We ran r²SCAN on HSE06 geometries on Ru on Zr's site in monoclinic ZrO2 [P21/c] (charge +1, spin 3/2, about C1 symmetry, nucleus: O with 1 Ru at 1.91 Å and 2 Zr at 2.26 to 2.27 Å, 1.91 Å from the atom with the most spin) (remark: in a test radical the isotropic part was over 25% off the all-electron value) and found that its isotropic ¹⁷O hyperfine coupling a is -9.61 MHz and its axial ¹⁷O hyperfine coupling b (A∥ = a + 2b) is 6.55 MHz.
We ran r²SCAN+rVV10 on the reaction W-O + H2O → W-OH + H-O of one molecule with one W-O bond in a-WO3 (a single typical 1.83 Å bond between the attacked W (bound to 6 O) and the leaving O (bound to 2 W, bond angle 112°)) (remark: a learned potential made the glass; its cells are open ones, with large voids; the attacked bond doesn't fully break) and found that its zero-point correction to the transition-state energy (relative to the free gas and the empty glass) is -0.01 eV and its zero-point correction to the reaction energy (from the free gas and the empty glass) is 0.12 eV.
When a recoiling O atom in InGaZnO4 (layered, Ga/Zn-ordered structure, axes b < a < c, bonded to 1 Ga and 3 In, 182-atom cell at 0 K, kicked along [-1 0.49 -0.37], 60° from pointing at a bonded neighbour, on a line that passes 0.8 Å from the Zn atom 3.7 Å ahead, one trajectory after a recoil of 20.6 eV) is calculated with PBEsol on r²SCAN geometries (remark: not checked against measurements; may be off, as a trajectory didn't conserve energy well; may depend on the k-points and the cell's size), the potential energy over the perfect crystal's (at the trajectory's highest frame) is 14.78 eV.
When an O atom (bonded to 3 In and 1 Ga at 1.89 to 2.23 Å) in non-crystalline In–Ga–Zn oxide with [In]:[Ga]:[Zn] = 2:3:1 (pristine, quenched model 3) is calculated with LAK on r²SCAN geometries (remark: such values missed their lab check; a learned potential made the glass), the quadrupole coupling C_Q of ¹⁷O is -2.42 MHz.
We ran PBEsol on r²SCAN+rVV10 geometries on a free-standing (001) slab of polar orthorhombic (Pca21) ZrO2 with 6 cation layers (polarization along c, 1×2 cell, OH⁻-capped positive face and H⁺-capped negative face with 2 of each per cell, 1 Nb replacing Zr and 1 N replacing O per 53 Å² cell, dopants in the outermost cation layer of the OH⁻-capped face) (remark: the same calculation in r2SCAN+rVV10 missed its lab check; includes a lasting rearrangement of the host) and found that its segregation energy from the film's middle (negative if favorable) is -1.101 eV per Nb.
When the reaction SiHCl3(g) → SiHCl2* + Cl* (dissociative adsorption; SiHCl2 goes to the P atom and Cl to the Si atom) at the two atoms of one dimer (bare Si and bare P) on H-terminated Si(001)-(2×1) except at the reaction site (surface cell area 2.36 nm²) is calculated with transition-state theory on r²SCAN+rVV10 (remark: this method missed its lab check on barriers), the log10 of the rate of crossing the barrier in s⁻¹ (from the gas at 1 Torr, per free site, 400 °C) is -1.7, the log10 of the rate of crossing the barrier in s⁻¹ (from the gas at 1 Torr, per free site, 600 °C) is -1.1, the log10 of the rate of crossing the barrier in s⁻¹ (from the gas at 1 Torr, per free site, 800 °C) is -0.7, the log10 of the rate of crossing the barrier in s⁻¹ (from the gas at 1 Torr, per free site, 1000 °C) is -0.4, the log10 of the rate constant of crossing the barrier in s⁻¹ (from the adsorbed state, 400 °C) is 7.0 and the log10 of the rate constant of crossing the barrier in s⁻¹ (from the adsorbed state, 600 °C) is 8.0.
We ran PBEsol ΔSCF on r²SCAN+rVV10 geometries on a surface Hf atom (bonded to 5 O, and to O of the adsorbate; 0.8 Å below the adsorbate-free surface's top heavy atom) beside intact adsorbed CO2 on clean monoclinic HfO2(001) surface (at a coverage of 0.95/nm²) (remark: its lab check passed, but had no case like this; the surface is metastable, as it has a lower form; its calibration, in a metal, may not carry over; less sure for a transition metal in a compound) and found that its core-level Hf 4f7/2 binding energy (from the vacuum level of the adsorbate-free surface, calibrated to one measured line) is 21.90 eV.
We ran hybrid DFT (HSE06) on N on Si's site with added H near the interface of pseudomorphic Si0.5Ge0.5 on Si(001) (depth in Si = 3.1 Å, relative to interface 1) (remark: one site in one model; not checked against measurements) and found that its binding energy (positive if bound) relative to a free H atom (charge 0 before and after) is 2.93 eV, its binding energy (positive if bound) relative to a free H atom (Fermi level at the VBM of Si0.5Ge0.5) is 2.93 eV, its binding energy (positive if bound) relative to a free H atom (Fermi level at mid-gap of Si0.5Ge0.5) is 2.93 eV and its binding energy (positive if bound) relative to a free H atom (Fermi level at the CBM of Si0.5Ge0.5) is 2.56 eV.